We ran r2SCAN on a (21-31)-oriented surface of Y-Ni-Al compound YNiAl in P-62m (spin-paired calculation) and found that its surface energy σ is 1.52 J m-2.
When a (11-20)-oriented surface of BaNb<sub>4</sub>O<sub>11</sub> (barium niobium oxide) in P6<sub>3</sub>22 is calculated with r2SCAN (remark: perhaps lowered by a distortion), the surface energy σ is 0.87 J m-2.
When the (10-10) surface of Hf6NiGaSb in P-6 (no spin) is calculated with r2SCAN, the surface energy σ is 1.88 J m-2.
When the (151) surface of V5B6 in Cmmm is calculated with r2SCAN, the surface energy σ is 3.49 J m-2.
We ran r2SCAN+rVV10 on rock salt mercury oxide (331) in Fm-3m (remark: perhaps lowered by a distortion) and found that its surface energy σ is 0.52 J m-2.
We ran r2SCAN on the (10-11) surface of NbW9 in R-3m and found that its surface energy σ is 3.74 J m-2.
When the (10-10) surface of Hf6IrSb2 in P-62m is calculated with r2SCAN, the surface energy σ is 1.65 J m-2.
When ClN<sub>3</sub>Ta<sub>2</sub> (001) in C2/m is calculated with r2SCAN, the surface energy σ is 0.15 J m-2.
We ran r2SCAN on a (111)-oriented surface of Ru<sub>4</sub>Be<sub>3</sub>Si (ruthenium beryllium silicide) in P4/mmm and found that its surface energy σ is 2.52 J m-2.
When the (410) surface of ScRh4Si2 in Pnma is calculated with r2SCAN, the surface energy σ is 1.93 J m-2.
When mu-Ni<sub>7</sub>Ta<sub>6</sub> (10-11) is calculated with r2SCAN, the surface energy σ is 2.81 J m-2.
We ran r2SCAN on a (104)-oriented surface of ZrCo<sub>2</sub>Si<sub>2</sub> (zirconium cobalt silicide) in I4/mmm (spin-paired calculation) and found that its surface energy σ is 2.27 J m-2.
When the (013) surface of ErOsIr in Imma is calculated with r2SCAN, the surface energy σ is 2.35 J m-2.
When the (001) surface of ErZrIr6 in P4/mmm is calculated with r2SCAN, the surface energy σ is 2.50 J m-2.
We ran r2SCAN on a (221)-oriented surface of Zr<sub>2</sub>W<sub>3</sub>Si (zirconium tungsten silicide) in P4<sub>3</sub>32 and found that its surface energy σ is 2.68 J m-2.
When ordered IrGa<sub>0.5</sub>Al<sub>0.5</sub> (110) in P4/mmm is calculated with PBEsol, the surface energy σ is 1.58 J m-2.
We ran r2SCAN on a (20-1)-oriented surface of ZnCr<sub>3</sub>O<sub>4</sub> (zinc chromium oxide) in Cm (remark: perhaps lowered by a distortion) and found that its surface energy σ is 0.41 J m-2.
We ran r2SCAN on the (111) surface of perovskite SrTaO2N in I4/mcm (remark: may be polar) and found that its surface energy σ is 1.84 J m-2.
We ran r2SCAN on the (311) surface of Bi2GeO5 in Cmc21 and found that its surface energy σ is 0.78 J m-2.
We ran r2SCAN on a (120)-oriented surface of Sc<sub>3</sub>P (scandium phosphide) in Pnma and found that its surface energy σ is 1.53 J m-2.
When a (010)-oriented surface of MgHg<sub>2</sub>ZnS<sub>4</sub> (magnesium mercury zinc sulfide) in Pmn2<sub>1</sub> is calculated with r2SCAN, the surface energy σ is 0.26 J m-2.
When a (310)-oriented surface of Zr<sub>3</sub>NbN (zirconium niobium nitride) in Pm-3m is calculated with r2SCAN, the surface energy σ is 2.15 J m-2.
We ran r2SCAN on the (113) surface of Zr3Re3OsBe2 in P4322 and found that its surface energy σ is 2.70 J m-2.
We ran r2SCAN on a (311)-oriented surface of ZnCr<sub>5</sub>Se<sub>8</sub> (zinc chromium selenide) in F-43m and found that its surface energy σ is 0.68 J m-2.
We ran r2SCAN on T2-B<sub>2</sub>SiTa<sub>5</sub> (001) and found that its surface energy σ is 2.96 J m-2.
When the (211) surface of Hf10NiSnSb4 in I422 (no spin) is calculated with r2SCAN, the surface energy σ is 1.65 J m-2.
When a (001)-oriented surface of manganese monoboride (MnB) in I4<sub>1</sub>/amd is calculated with r2SCAN, the surface energy σ is 2.30 J m-2.
When a (10-10)-oriented surface of Y<sub>3</sub>P (yttrium phosphide) in P6<sub>3</sub>/mmc is calculated with PBEsol, the surface energy σ is 0.99 J m-2.
When CuNaO<sub>12</sub>Sr<sub>2</sub>Ta<sub>2</sub>Ti<sub>2</sub> (100) in P4<sub>2</sub>/n is calculated with r2SCAN (remark: may be polar), the surface energy σ is 1.17 J m-2.
When the (10-10) surface of Zr2Te in P63/mmc is calculated with r2SCAN, the surface energy σ is 1.22 J m-2.
When a (021)-oriented surface of Co-Ni compound CoNi in Pbcm is calculated with r2SCAN, the surface energy σ is 2.45 J m-2.
When GeO<sub>4</sub>Pb (110) in Pbcn is calculated with r2SCAN, the surface energy σ is 1.21 J m-2.